| compound | case | method | remark | result |
|---|---|---|---|---|
| MoBr2* + H* → MoBr* + HBr* on Mo/Si-terminated tetragonal MoSi2(110) | - | RPBE//rev-vdW-DF2 | this method puts whole depositions too far uphill | reaction energy with each species adsorbed separately 1.52 eV |
| reaction Al(N(CH3)2)(Me-amd)* → Al(Me-amd)* + N(CH3)2* on Al/Cu-terminated η2-CuAl(001) (axes b < c < a) | Me-amd: N,N'-dimethylacetamidinate | r2SCAN+rVV10//rev-vdW-DF2 | this method puts whole depositions too far uphill | reaction energy with each species adsorbed separately 0.63 eV |
| elementary step CH3CH2I* → C2H5* + I* on F-covered Mo(110) with 10.7 preadsorbed F atoms per nm² | supercell area of 1.12 nm² | r2SCAN+rVV10//rev-vdW-DF2 | not checked against measurements; the layer rearranges into a higher form than its reference, and a lower one may exist; the layer has a lower arrangement that the search missed | reaction energy with each species adsorbed separately -1.83 eV |
| fluorinated α-Al2O3(0001), with 15.3 F per nm² | ligand transfer F* + TiCl4 → Cl* + TiFCl3, which hands Cl to a top Al atom (originally bonded to 3 O and 3 F; already with 2 Cl in place of as many F), 1.37 nm² cell | rev-vdW-DF2//r2SCAN+rVV10 | not checked against measurements; a surface atom is also pulled from its site; the product has a lower form | overall reaction energy, separated reactants to separated products 1.73 eV; product desorption energy 1.10 eV |
| the reaction Al(iPr-amd)(CH3)* → Al(iPr-amd)* + CH3* on Al/Cu-terminated θ-CuAl2(101) | iPr-amd: N,N'-diisopropylacetamidinate | rev-vdW-DF2 | this method puts whole depositions too far uphill | reaction energy with each species adsorbed separately 0.34 eV |
| conversion of adsorbed N2H4 to adsorbed NH2NH plus adsorbed hydrogen on Rh(111) covered beforehand by 1.3 hfac per nm² | 1.57 nm² cell, hfac: hexafluoroacetylacetonate | rev-vdW-DF2 | not checked against measurements | reaction energy with each species adsorbed separately -0.12 eV |
| the reaction MoOI3* → MoOI2* + I* on Si-terminated Mo5Si3(110) | - | r2SCAN+rVV10//rev-vdW-DF2 | this method puts whole depositions too far uphill | reaction energy with each species adsorbed separately -1.11 eV |
| decomposition of the SiH adsorbate to H and Si adatoms on platinum (111) | - | optB88-vdW//rev-vdW-DF2 | not checked against measurements | reaction energy with each species adsorbed separately 0.04 eV |
| reaction Hf(NH3)(Cp)* → Hf(NH3)* + (Cp)* on Hf/N-terminated HfN(100) | - | rev-vdW-DF2 | this method puts whole depositions too far uphill | reaction energy with each species adsorbed separately 0.83 eV |
| the reaction Ru(C2H5)Cl3* → RuCl3* + C2H5* on Al/Ru-terminated RuAl(110) | - | RPBE//rev-vdW-DF2 | this method puts whole depositions too far uphill | reaction energy with each species adsorbed separately 0.52 eV |
| Ge(111) with one H bonded to every outermost Ge atom | etch step (*Ge)2GeBr2 + Br2(g) → (*Ge)GeBr3 + *GeBr (Br2 breaking the Ge-Ge back bond; once the site has reacted with 1 HBr), 1.25 nm² supercell | rev-vdW-DF2//r2SCAN+rVV10 | not checked against measurements; a ligand bridges two atoms, which the equation doesn't show; other bonds change too | reaction energy from the separated reactants to the product -0.59 eV |
| reaction Ti(N(CH3)2)Cl* → Ti(N(CH3)2)* + Cl* on Si/Ti-terminated C54-TiSi2(131) (axes a < b < c) | - | r2SCAN+rVV10//rev-vdW-DF2 | this method puts whole depositions too far uphill | reaction energy with each species adsorbed separately 1.14 eV |
| reaction Ni(CH2CHCH2)(Cp)* → Ni(CH2CHCH2)* + (Cp)* on Al-terminated Ni2Al3(10-11) | - | r2SCAN+rVV10//rev-vdW-DF2 | this method puts whole depositions too far uphill | reaction energy with each species adsorbed separately -2.86 eV |
| dissociation of adsorbed CH3OH into adsorbed CH3O and H on CH2CHCH2-precovered Ru(0001) (2.9 CH2CHCH2 per nm²) | supercell area of 1.02 nm² | RPBE//rev-vdW-DF2 | not checked against measurements | reaction energy with each species adsorbed separately -0.11 eV |
| reaction Rh(Cp)* → Rh(cyclo[CCHCHCHCH])* + H* on Al/Rh-terminated RhAl(110) precovered with 4.9 AlCl per nm² | supercell area of 1.01 nm² | rev-vdW-DF2 | this method puts whole depositions too far uphill; an adsorbed state may be short-lived | reaction energy with each species adsorbed separately 0.82 eV |
| bare hexagonal La2O3(0001) | ligand transfer O* + Hhfac → O-H* + hfac*, which hands hfac to a top La atom (originally bonded to 6 O), 1.20 nm² cell | HSE06-D3(BJ)//r2SCAN+rVV10 | not checked against measurements | reaction energy from the separated reactants to the product -2.42 eV |
| the reaction CF3* → CF2* + F* on Ir(100) | - | RPBE//rev-vdW-DF2 | not checked against measurements | reaction energy with each species adsorbed separately -0.23 eV |
| the reaction Si(CH3)2(OCH(CH2N(CH3)2)(CH3))* → dmap* + Si(CH3)2* on Ni(111) | dmap: 1-dimethylamino-2-propoxide | optB88-vdW//rev-vdW-DF2 | not checked against measurements | reaction energy with each species adsorbed separately 0.20 eV |
| fluorine-terminated m-ZrO2(-111) with a F surface density of 18.0 nm⁻² | ligand transfer F* + TiCl4 → Cl* + TiFCl3, which hands Cl to a top Zr atom (originally bonded to 5 F and 3 O; already with 1 Cl in place of as many F), 1.33 nm² supercell | r2SCAN+rVV10 | not checked against measurements; the ligand ends on another atom; the starting surface has a lower form; the surface is metastable, as it has a lower form | overall reaction energy, separated reactants to separated products 0.10 eV; product desorption energy 0.41 eV |
| amorphous SiO2 with a surface OH density of 4.1 nm⁻² | reaction O-H* + O-Sn(OMe)3* → (O)2Sn(OMe)2* + MeOH (later ligand exchange; following O-H* + Sn(OMe)4 → O-Sn(OMe)3* + MeOH; the grafted Sn is bonded to one O and one OH of the surface), cell area 1.45 nm² | HSE06-D3(BJ)//r2SCAN+rVV10 | not checked against measurements; one patch of a glass that a learned potential made | ΔE_rxn (to separated products) 0.71 eV; best-site reaction energy to the separated products 0.59 eV; reaction energy with the products still adsorbed -0.03 eV; desorption energy of the gas-phase product 0.75 eV |
| reaction ZrF4* + Al* → ZrF3* + AlF* on Al-terminated D023-ZrAl3(110) | - | optB88-vdW//rev-vdW-DF2 | this method puts whole depositions too far uphill | reaction energy with each species adsorbed separately 1.03 eV |
| hydroxylated β-Ga2O3(010) with 5.8 terminal and 5.8 bridging OH/nm² | reaction O-H* + O-Ga(OH)2* → (O)2Ga(OH)* + H2O (condensation; following O-H* + GaMe3 → O-GaMe2* + CH4 and then O-GaMe2* + H2O → O-GaMe(OH)* + CH4 and then O-GaMe(OH)* + H2O → O-Ga(OH)2* + CH4; the grafted Ga is bonded to one O and one OH of the surface), 1.37 nm² supercell | ωB97M-V//r2SCAN+rVV10 | not checked against measurements | ΔEr at the best site identified, products at infinite separation 1.19 eV |
| Si(001)-2×1 slab with Ge as its top layer and no other adsorbates | reaction CH2* → CH* + H* (decomposition of an adsorbed fragment; the group's H moves to a surface Ge atom that is three or more bonds from its site) bridging neighbouring atoms of two dimers in one row (Ge and Ge), cell area 2.36 nm² | rev-vdW-DF2//r2SCAN+rVV10 | not checked against measurements; the surface rearranged as it relaxed | reaction energy (to the product, at the best site found) 0.29 eV |
| hydroxylated m-HfO2(001) slab carrying 7.6 bridging OH groups per square nanometre | reaction O-H* + O-ZnEt* → (O)2Zn* + C2H6 (later ligand exchange; following O-H* + ZnEt2 → O-ZnEt* + C2H6; the grafted Zn is bonded to two O and one OH of the surface), cell area 1.06 nm² | r2SCAN+rVV10 | not checked against measurements | ΔE_rxn (to separated products) 1.24 eV; best-site reaction energy to the separated products 0.78 eV |
| clean GaAs(001) with the β2(2×4) reconstruction | reaction CBr4(g) → CBr3* + Br* (dissociative adsorption) at the two atoms of one dimer (bare As and bare As), for a top dimer in a 2.55 nm² periodic cell | ωB97M-V//r2SCAN+rVV10 | not checked against measurements | reaction energy relative to the separated reactants -1.02 eV |
| hydrogenated a-SiCN containing 21 atom % H (Si46N32C26H28 supercell) | reaction Si-C + HCl → Si-Cl + H-C of one molecule with one Si-C bond, at one 1.94 Å Si–C bond selected for a low transition-state energy, attacked Si coordinated by 2 N and 2 C, leaving C by 4 Si at 85°, 91° and 134° to that bond | r2SCAN+rVV10 | this method missed its lab check on reaction energies; the glass is a bond-switching model; this glass's gap and easiest reactions may be those of defects | net reaction energy E_rxn (reference: molecule in vacuum and empty glass matrix, negative values favorable) -0.06 eV |
| a-SnO2 | reaction Sn-O + HCl → Sn-Cl + H-O of one molecule with one Sn-O bond, one typical bond, r = 2.07 Å, θ(Sn–O–Sn) = 113°/128° to it, nearest neighbors of attacked Sn: 5 O, of leaving O: 3 Sn | r2SCAN+rVV10 | this method missed its lab check on reaction energies; a learned potential made the glass; other bonds change too; the search is unsure in glasses with a metal; the molecule falls apart with no barrier; the attacked bond doesn't fully break; includes a lasting rearrangement of the glass | net reaction energy E_rxn (reference: molecule in vacuum and empty glass matrix, negative values favorable) 2.42 eV |
| bare tetragonal SrTiO3(001), SrO-ended | etch step COF2(g) → COF (on 1 O and 2 Sr) + F (on 3 Sr and 1 Ti), with the surface's Ti-O, Sr-O and Sr-O parted (COF2 breaking its C-F bond), 1.21 nm² cell | r2SCAN+rVV10 | not checked against measurements | reaction energy from the separated reactants to the product -4.07 eV |
| reaction Cu(Cp)* → Cu(cyclo[CCHCHCHCH])* + H* on Cu(111) | - | r2SCAN+rVV10//rev-vdW-DF2 | this method puts whole depositions too far uphill; an adsorbate's ring lies on the surface, and has nearly left its metal | reaction energy with each species adsorbed separately 0.53 eV |
| SiHCl3* dissociation to SiHCl2* and Cl* on the Ni/Si-terminated NiSi(111) surface at a preadsorbed PF3 coverage of 2.6 nm⁻² | supercell area of 1.16 nm² | RPBE//rev-vdW-DF2 | not checked against measurements | reaction energy with each species adsorbed separately -0.58 eV |
| Si3H8* → SiH3SiH2* + SiH3* on Si-terminated TaSi2(10-12) with 11.8 preadsorbed Si atoms/nm² | supercell area of 1.53 nm² | rev-vdW-DF2 | not checked against measurements | reaction energy with each species adsorbed separately -1.29 eV |
| HfF4(100) | ligand transfer F* + Al(CH3)3 → CH3* + AlF(CH3)2, which hands CH3 to a top Hf atom (originally bonded to 6 F; already with 1 CH3 in place of as many F), 1.52 nm² cell | rev-vdW-DF2//r2SCAN+rVV10 | not checked against measurements; the product has a lower form | overall reaction energy, separated reactants to separated products 0.80 eV; product desorption energy 1.86 eV |